Simulation summary

According to RPBE, Nb-doped Σ7 (0001) twist grain boundary in hcp Ru (A = 1.33 nm² per solute) (remark: only its sign in r2SCAN was checked against measurements) has a Rice-Wang change in cleavage work per impurity atom (negative when embrittling), impurity at its minimum-energy site on either cleaved surface of -0.09 eV.
According to GGA-PBEsol, Ag at the Σ5 (001) twist GB in fcc Ir (A = 0.74 nm² per solute) (remark: only its sign in r2SCAN was checked against measurements) has a Rice-Wang change in cleavage work per impurity atom (negative when embrittling), impurity at its minimum-energy site on either cleaved surface of -1.01 eV.
At the GGA-PBEsol level, Cl substituting for Si at the coincidence interface of tetragonal MoSi2(110) with N-terminated wurtzite AlN(000-1) (one solute atom per 0.71 nm², matched at 4:9 surface cells, rotated by 0.1°, AlN strained by -2.8% and -3.1%) (remark: the same calculation in r2SCAN missed its lab check; an idealized interface, with no sites tried inside the AlN; the conductor would break within itself first; the fracture surfaces are metastable) shows a change in ideal work of separation per segregant atom, Rice-Wang thermodynamic model, segregant on the MoSi2 fracture surface (negative if embrittling) of -3.34 eV.
At the RPBE level, Br at the Cu(111)/Ru(0001) coincidence interface (Γ = 1/0.72 atoms/nm², 13:12 interface supercell, twisted by 16.1°, Ru lattice strained -2.7% and -2.7%) (remark: the same calculation in r2SCAN missed its lab check; an idealized interface, with no sites tried inside the Ru; the conductor would break within itself first) shows a change in Griffith work of interfacial separation per solute atom (Rice-Wang, negative if embrittling), solute on the ruthenium fracture surface of -3.67 eV.
According to GGA-PBEsol, Ir at the [001] Σ13 (510) symmetric tilt grain boundary in bcc Mo (A = 0.76 nm² per solute) (remark: only its sign in r2SCAN was checked against measurements) has a Rice-Wang change in cleavage work per impurity atom (negative when embrittling), impurity at its minimum-energy site on either cleaved surface of -0.48 eV.
At the GGA-PBEsol level, Si substituting for Rh at the Σ3 (111)[1-10] symmetric tilt grain boundary in RhAl with the CsCl structure (A = 0.61 nm² per solute) (remark: not checked against measurements; the fracture surfaces are metastable) shows a Rice-Wang change in cleavage work per impurity atom (negative when embrittling), impurity at its minimum-energy site on either cleaved surface of -1.35 eV.
At the GGA-PBEsol level, Ni segregated to the coincidence interface between Ru(0001) and Ta-terminated TaN(0001) in the WC structure (A = 1.01 nm² per solute, coincidence lattice of 16:13 surface meshes, azimuthal rotation 13.9°, TaN strained by 2.2% and 2.2%) (remark: the same calculation in r2SCAN missed its lab check; an idealized interface, with no sites tried inside the TaN; the conductor would break within itself first) shows a change in ideal work of separation per segregant atom, Rice-Wang thermodynamic model, segregant on the TaN fracture surface (negative if embrittling) of 0.03 eV.
At the r2SCAN meta-GGA level, Sn substituting for Al at the Σ3 (112)[1-10] symmetric tilt grain boundary in IrAl with the CsCl structure (A = 0.88 nm² per solute) (remark: not checked against measurements) shows a Rice-Wang change in cleavage work per impurity atom (negative when embrittling), impurity at its minimum-energy site on either cleaved surface of -2.28 eV, a change in work of separation per area, solute in the most favourable surface site on either side of the fracture of -0.42 J/m^2 and a segregation energy at the free surface for the solute in its preferred site on either fracture surface, zero at a substitutional site in bulk IrAl (negative = segregates) of -3.29 eV.
At the r2SCAN meta-GGA level, W-for-Co substitution at the coincidence-site-lattice interface of CoSi2(111) (Si-terminated) and TaN(0001) (WC-type, N-terminated) (A = 0.86 nm² per solute, coincidence lattice of 7:12 surface meshes, azimuthal rotation 10.9°, TaN strained by -2.2% and -2.2%) (remark: this method missed its lab check; an idealized interface, with no sites tried inside the TaN; a lower structure may exist; the clean interface may be only metastable; the conductor would break within itself first; the fracture surfaces are metastable) shows a change in ideal work of separation per segregant atom, Rice-Wang thermodynamic model, segregant on the TaN fracture surface (negative if embrittling) of 0.37 eV and a change in ideal work of separation per unit area on solute segregation, solute remaining on the TaN surface of 0.07 J/m^2.
At the GGA-PBEsol level, B substituting for Si at the coincidence interface of Si-terminated CoSi2(111) with Ti(0001) (one solute atom per 0.86 nm², matched at 7:12 surface cells, rotated by 10.9°, Ti strained by -2.2% and -2.2%) (remark: the same calculation in r2SCAN missed its lab check; an idealized interface, with no sites tried inside the Ti; the partner has distorted; the fracture surfaces are metastable; may depend strongly on the coverage; the interface was relaxed in a higher electronic state; the conductor would break within itself first) shows a change in ideal work of separation per segregant atom, Rice-Wang thermodynamic model, segregant on the CoSi2 fracture surface (negative if embrittling) of 0.78 eV.
According to GGA-PBEsol, Ru in place of Al at the coincident-lattice interface between the Al-terminated (001) face of θ-CuAl2 and the Ta-terminated (0001) face of WC-type TaN (A = 1.08 nm² per solute, coincidence lattice of 3:15 surface meshes, azimuthal rotation 15°, TaN strained by 0.1% and -3.7%) (remark: the same calculation in r2SCAN missed its lab check; an idealized interface, with no sites tried inside the TaN; the conductor would break within itself first; the fracture surfaces are metastable) has a change in ideal work of separation per segregant atom, Rice-Wang thermodynamic model, segregant on the CuAl2 fracture surface (negative if embrittling) of -0.98 eV.
According to r2SCAN meta-GGA, P substituting for Ir at the coincidence interface of IrAl(110) with Ta-terminated WC-type TaN(0001) (one solute atom per 1.14 nm², matched at 9:16 surface cells, rotated by 5.9°, TaN strained by -0.4% and -4.2%) (remark: this method missed its lab check; an idealized interface, with no sites tried inside the TaN; the host has moments that may be an artifact; the conductor would break within itself first) has a change in ideal work of separation per segregant atom, Rice-Wang thermodynamic model, segregant on the TaN fracture surface (negative if embrittling) of -2.28 eV and a change in ideal work of separation per unit area on solute segregation, solute remaining on the TaN surface of -0.32 J/m^2.
At the GGA-PBEsol level, Ag at the Cu(111)/W(110) coincidence interface (Γ = 1/1.11 atoms/nm², 10:8 interface supercell, twisted by 5.3°, W lattice strained -0.3% and -2.3%) (remark: the same calculation in r2SCAN missed its lab check; an idealized interface, with no sites tried inside the W; the conductor would break within itself first) shows a change in Griffith work of interfacial separation per solute atom (Rice-Wang, negative if embrittling), solute on the tungsten fracture surface of -0.46 eV.
At the GGA-PBEsol level, Ge at the coincidence interface of Cu(111) with N-terminated WC-type TaN(0001) (one solute atom per 0.66 nm², matched at 4:3 surface cells, rotated by 30°, TaN strained by -0.6% and -0.6%) (remark: the same calculation in r2SCAN missed its lab check; an idealized interface, with no sites tried inside the TaN; the fracture surfaces are metastable) shows a change in Griffith work of interfacial separation per solute atom (Rice-Wang, negative if embrittling), solute on the copper fracture surface of -0.71 eV.
At the RPBE level, Mn substituting for Mo at the coincidence interface of tetragonal MoSi2(110) with O-terminated α-quartz SiO2(0001) (one solute atom per 1.59 nm², matched at 9:7 surface cells, rotated by 19°, SiO2 strained by 4.4% and 4%) (remark: the same calculation in r2SCAN missed its lab check; an idealized interface, with no sites tried inside the SiO2; the partner has distorted; the conductor would break within itself first; the fracture surfaces are metastable; the bare oxygen-rich face may have a lower form) shows a change in ideal work of separation per segregant atom, Rice-Wang thermodynamic model, segregant on the MoSi2 fracture surface (negative if embrittling) of -0.17 eV.
According to r2SCAN meta-GGA, Au-segregated Mo(110)/TiN(001) coincidence interface (A = 0.84 nm² per solute, coincidence lattice of 12:10 surface meshes, azimuthal rotation 26.2°, TiN strained by -1.9% and -4.1%) (remark: this method missed its lab check; an idealized interface, with no sites tried inside the TiN; the fracture surfaces are metastable) has a change in ideal work of separation per segregant atom, Rice-Wang thermodynamic model, segregant on the TiN fracture surface (negative if embrittling) of 0.63 eV and a change in ideal work of separation per unit area on solute segregation, solute remaining on the TiN surface of 0.12 J/m^2.